Simulation summary

Task: estimate the DFT (r2SCAN) result for AsF6NaRb2 (Fm-3m).
Answer: density-of-states mass of conduction electrons 4.2 m0, effective DOS Nc (T = 300 K) 2.2e+20 cm^-3, energy offset of the second conduction band from the first 0.36 eV, valence-band hole effective mass 6.3 m0, hole density-of-states effective mass 17 m0 and effective DOS Nv (T = 300 K) 1.8e+21 cm^-3

Q: What does r²SCAN+U give for CoFeO6Pa (P42nm)?
A: The density-of-states mass of conduction electrons is 2.1 m0, the effective DOS Nc (T = 300 K) is 7.5e+19 cm^-3, the CB1–CB2 separation within the CBM spin channel is 0.00 eV, the E_CBM(opposite spin) − E_CBM is 0.67 eV, the valence-band hole effective mass is 1.4 m0 and the hole density-of-states effective mass is 2.5 m0.

Task: estimate the r²SCAN+rVV10 result for As2NaRb5 (P63/mmc).
Answer: density-of-states mass of conduction electrons 0.15 m0, effective DOS Nc (T = 300 K) 1.4e+18 cm^-3, energy offset of the second conduction band from the first 0.76 eV, valence-band hole effective mass 3.8 m0, hole density-of-states effective mass 8.3 m0 and effective DOS Nv (T = 300 K) 5.9e+20 cm^-3

Task: estimate the r²SCAN+U result for MgMn4O8 (Pm).
Answer: density-of-states mass of conduction electrons 5.6 m0, effective DOS Nc (T = 300 K) 3.3e+20 cm^-3, CB1–CB2 separation within the CBM spin channel 0.13 eV, valence-band hole effective mass 5.5 m0, hole density-of-states effective mass 7.2 m0 and effective DOS Nv (T = 300 K) 4.9e+20 cm^-3

Q: What does DFT (r2SCAN) give for CrKS4Zr (Pm)?
A: The density-of-states mass of conduction electrons is 2.9 m0, the effective DOS Nc (T = 300 K) is 1.2e+20 cm^-3, the CB1–CB2 separation within the CBM spin channel is 0.04 eV, the valence-band hole effective mass is 0.91 m0, the hole density-of-states effective mass is 2.1 m0 and the effective DOS Nv (T = 300 K) is 7.7e+19 cm^-3.

Task: estimate the r²SCAN+rVV10 result for C17H20O (Cc).
Answer: density-of-states mass of conduction electrons 13 m0, effective DOS Nc (T = 300 K) 1.2e+21 cm^-3, energy offset of the second conduction band from the first 0.00 eV, valence-band hole effective mass 22 m0, hole density-of-states effective mass 11 m0 and effective DOS Nv (T = 300 K) 9.4e+20 cm^-3

Task: estimate the r²SCAN+rVV10 result for C3H4BrN3O3Pb (Pna21).
Answer: density-of-states mass of conduction electrons 10 m0, effective DOS Nc (T = 300 K) 8.5e+20 cm^-3, energy offset of the second conduction band from the first 0.00 eV, valence-band hole effective mass 2.2 m0, hole density-of-states effective mass 4.9 m0 and effective DOS Nv (T = 300 K) 2.7e+20 cm^-3

Task: estimate the r²SCAN+rVV10 result for C24H14O (P21).
Answer: density-of-states mass of conduction electrons 5.0 m0, effective DOS Nc (T = 300 K) 2.8e+20 cm^-3, energy offset of the second conduction band from the first 0.03 eV, valence-band hole effective mass 15 m0, hole density-of-states effective mass 16 m0 and effective DOS Nv (T = 300 K) 1.7e+21 cm^-3

Q: What does DFT (r2SCAN) give for BrHoMoO4 (P-1)?
A: The density-of-states mass of conduction electrons is 1.8 m0, the effective DOS Nc (T = 300 K) is 6.1e+19 cm^-3, the energy offset of the second conduction band from the first is 0.13 eV, the valence-band hole effective mass is 1.2 m0, the hole density-of-states effective mass is 5.7 m0 and the effective DOS Nv (T = 300 K) is 3.5e+20 cm^-3.

Task: estimate the DFT (r2SCAN) result for AgLiO4S (I-4).
Answer: density-of-states mass of conduction electrons 0.62 m0, effective DOS Nc (T = 300 K) 1.2e+19 cm^-3, energy offset of the second conduction band from the first 4.44 eV, valence-band hole effective mass 8.4 m0, hole density-of-states effective mass 11 m0 and effective DOS Nv (T = 300 K) 9.5e+20 cm^-3

Task: estimate the r²SCAN+U result for Ba3Mo8O24Sr5 (P222).
Answer: density-of-states mass of conduction electrons 5.5 m0, effective DOS Nc (T = 300 K) 3.2e+20 cm^-3, CB1–CB2 separation within the CBM spin channel 0.00 eV, valence-band hole effective mass 1.6 m0, hole density-of-states effective mass 3.0 m0 and effective DOS Nv (T = 300 K) 1.3e+20 cm^-3

Q: What does r²SCAN+rVV10 give for CuBr2·4H2O (P21/c)?
A: The density-of-states mass of conduction electrons is 18 m0, the effective DOS Nc (T = 300 K) is 2e+21 cm^-3, the CB1–CB2 separation within the CBM spin channel is 0.00 eV, the valence-band hole effective mass is 3.2 m0, the hole density-of-states effective mass is 5.6 m0 and the effective DOS Nv (T = 300 K) is 3.3e+20 cm^-3.

Q: What does DFT (r2SCAN) give for LiPbYS3 (C2/m)?
A: The density-of-states mass of conduction electrons is 0.45 m0, the effective DOS Nc (T = 300 K) is 7.6e+18 cm^-3, the energy offset of the second conduction band from the first is 0.70 eV, the valence-band hole effective mass is 0.41 m0, the hole density-of-states effective mass is 0.46 m0 and the effective DOS Nv (T = 300 K) is 7.8e+18 cm^-3.

Q: What does DFT (r2SCAN) give for Ba3O6W (C2/m)?
A: The density-of-states mass of conduction electrons is 0.87 m0, the effective DOS Nc (T = 300 K) is 2e+19 cm^-3, the energy offset of the second conduction band from the first is 0.84 eV, the valence-band hole effective mass is 2.0 m0, the hole density-of-states effective mass is 2.0 m0 and the effective DOS Nv (T = 300 K) is 7.2e+19 cm^-3.

Task: estimate the r²SCAN+rVV10 result for C9H17CoN6 (P-1).
Answer: density-of-states mass of conduction electrons 7.9 m0, effective DOS Nc (T = 300 K) 5.5e+20 cm^-3, energy offset of the second conduction band from the first 0.01 eV, valence-band hole effective mass 6.7 m0, hole density-of-states effective mass 9.1 m0 and effective DOS Nv (T = 300 K) 6.9e+20 cm^-3

Task: estimate the r²SCAN+rVV10 result for C7H3Br2NO (P-1).
Answer: density-of-states mass of conduction electrons 6.8 m0, effective DOS Nc (T = 300 K) 4.5e+20 cm^-3, energy offset of the second conduction band from the first 0.04 eV, valence-band hole effective mass 8.9 m0, hole density-of-states effective mass 9.5 m0 and effective DOS Nv (T = 300 K) 7.4e+20 cm^-3

Q: What does r²SCAN+rVV10 give for Ba6NP2 (P21/c)?
A: The density-of-states mass of conduction electrons is 1.4 m0, the effective DOS Nc (T = 300 K) is 4.2e+19 cm^-3, the CB1–CB2 separation within the CBM spin channel is 0.08 eV, the E_CBM(opposite spin) − E_CBM is 0.03 eV, the valence-band hole effective mass is 1.9 m0 and the hole density-of-states effective mass is 2.2 m0.

Task: estimate the DFT (r2SCAN) result for O5Sr2U (P21/c).
Answer: density-of-states mass of conduction electrons 25 m0, effective DOS Nc (T = 300 K) 3.1e+21 cm^-3, energy offset of the second conduction band from the first 0.00 eV, valence-band hole effective mass 6.8 m0, hole density-of-states effective mass 11 m0 and effective DOS Nv (T = 300 K) 9.6e+20 cm^-3

Q: What does DFT (r2SCAN) give for CuMgO4Pt (Imma)?
A: The density-of-states mass of conduction electrons is 7.8 m0, the effective DOS Nc (T = 300 K) is 5.5e+20 cm^-3, the CB1–CB2 separation within the CBM spin channel is 0.05 eV, the valence-band hole effective mass is 4.8 m0, the hole density-of-states effective mass is 4.5 m0 and the effective DOS Nv (T = 300 K) is 2.4e+20 cm^-3.

Q: What does DFT (r2SCAN) give for K2S5Ti2 (C2/c)?
A: The density-of-states mass of conduction electrons is 2.1 m0, the effective DOS Nc (T = 300 K) is 7.5e+19 cm^-3, the energy offset of the second conduction band from the first is 0.07 eV, the valence-band hole effective mass is 2.9 m0, the hole density-of-states effective mass is 6.3 m0 and the effective DOS Nv (T = 300 K) is 4e+20 cm^-3.

Q: What does DFT (r2SCAN) give for BaMgBe2(BO3)2F2 (P-3c1)?
A: The density-of-states mass of conduction electrons is 0.54 m0, the effective DOS Nc (T = 300 K) is 9.8e+18 cm^-3, the energy offset of the second conduction band from the first is 0.36 eV, the valence-band hole effective mass is 3.5 m0, the hole density-of-states effective mass is 4.5 m0 and the effective DOS Nv (T = 300 K) is 2.4e+20 cm^-3.

Q: What does DFT (r2SCAN) give for La2YRhO6 (P21/c)?
A: The density-of-states mass of conduction electrons is 1.5 m0, the effective DOS Nc (T = 300 K) is 4.5e+19 cm^-3, the energy offset of the second conduction band from the first is 0.08 eV, the valence-band hole effective mass is 3.9 m0, the hole density-of-states effective mass is 4.0 m0 and the effective DOS Nv (T = 300 K) is 2e+20 cm^-3.

Task: estimate the DFT (r2SCAN) result for O3PuSr (Imma).
Answer: density-of-states mass of conduction electrons 10 m0, effective DOS Nc (T = 300 K) 8.4e+20 cm^-3, CB1–CB2 separation within the CBM spin channel 0.13 eV, valence-band hole effective mass 4.8 m0, hole density-of-states effective mass 7.9 m0 and effective DOS Nv (T = 300 K) 5.5e+20 cm^-3

Q: What does r²SCAN+U give for Li4SnVO6 (C2)?
A: The density-of-states mass of conduction electrons is 7.3 m0, the effective DOS Nc (T = 300 K) is 4.9e+20 cm^-3, the CB1–CB2 separation within the CBM spin channel is 0.11 eV, the E_CBM(opposite spin) − E_CBM is 0.69 eV, the valence-band hole effective mass is 7.6 m0 and the hole density-of-states effective mass is 7.8 m0.

Task: estimate the DFT (r2SCAN) result for BaSi2O4(OH)2·2H2O (P21/c).
Answer: density-of-states mass of conduction electrons 0.47 m0, effective DOS Nc (T = 300 K) 8.1e+18 cm^-3, energy offset of the second conduction band from the first 1.30 eV, valence-band hole effective mass 12 m0, hole density-of-states effective mass 11 m0 and effective DOS Nv (T = 300 K) 9.7e+20 cm^-3

Q: What does r²SCAN+rVV10 give for CaCeLi2Te4 (P2/m)?
A: The density-of-states mass of conduction electrons is 41 m0, the effective DOS Nc (T = 300 K) is 6.6e+21 cm^-3, the energy offset of the second conduction band from the first is 0.00 eV, the valence-band hole effective mass is 1.2 m0, the hole density-of-states effective mass is 3.2 m0 and the effective DOS Nv (T = 300 K) is 1.4e+20 cm^-3.

Q: What does r²SCAN+rVV10 give for C8H18N12 (P-1)?
A: The density-of-states mass of conduction electrons is 21 m0, the effective DOS Nc (T = 300 K) is 2.5e+21 cm^-3, the energy offset of the second conduction band from the first is 0.25 eV, the hole density-of-states effective mass is 16 m0, the effective DOS Nv (T = 300 K) is 1.6e+21 cm^-3 and the energy separation ΔE to the next valence band is 0.08 eV.

Q: What does r²SCAN+rVV10 give for I2SiY2 (P-3m1)?
A: The density-of-states mass of conduction electrons is 1.1 m0, the effective DOS Nc (T = 300 K) is 3.1e+19 cm^-3, the energy offset of the second conduction band from the first is 2.58 eV, the valence-band hole effective mass is 0.95 m0, the hole density-of-states effective mass is 2.0 m0 and the effective DOS Nv (T = 300 K) is 6.9e+19 cm^-3.

Task: estimate the r²SCAN+rVV10 result for Sr2AuBi (Fm-3m).
Answer: density-of-states mass of conduction electrons 1.2 m0, effective DOS Nc (T = 300 K) 3.1e+19 cm^-3, energy offset of the second conduction band from the first 1.01 eV, valence-band hole effective mass 0.18 m0, hole density-of-states effective mass 0.85 m0 and effective DOS Nv (T = 300 K) 2e+19 cm^-3

Task: estimate the r²SCAN+rVV10 result for AsBr6CdCs (P312).
Answer: density-of-states mass of conduction electrons 3.1 m0, effective DOS Nc (T = 300 K) 1.4e+20 cm^-3, energy offset of the second conduction band from the first 0.22 eV, valence-band hole effective mass 12 m0, hole density-of-states effective mass 16 m0 and effective DOS Nv (T = 300 K) 1.7e+21 cm^-3

Q: What does DFT (r2SCAN) give for Al3Ba3N5 (P-1)?
A: The density-of-states mass of conduction electrons is 1.9 m0, the effective DOS Nc (T = 300 K) is 6.3e+19 cm^-3, the energy offset of the second conduction band from the first is 0.35 eV, the valence-band hole effective mass is 1.8 m0, the hole density-of-states effective mass is 3.3 m0 and the effective DOS Nv (T = 300 K) is 1.5e+20 cm^-3.

Q: What does DFT (r2SCAN) give for CsCuF4 (I4/mcm)?
A: The density-of-states mass of conduction electrons is 15 m0, the effective DOS Nc (T = 300 K) is 1.4e+21 cm^-3, the energy offset of the second conduction band from the first is 0.00 eV, the valence-band hole effective mass is 15 m0, the hole density-of-states effective mass is 20 m0 and the effective DOS Nv (T = 300 K) is 2.2e+21 cm^-3.